Crystal; System; Theory; Remark; Energy of the highest BN valence state with respect to the vacuum underneath the polar layer [eV]
monolayer BN on a polar monolayer of α-In2Se3-type Al2Se3; √7×√7 on √3×√3 cells, rotated by 11°, the polar layer strained to fit, the polar layer's dipole away from BN, which lies on its sixfold side; r2SCAN+rVV10; not checked against measurements; -4.301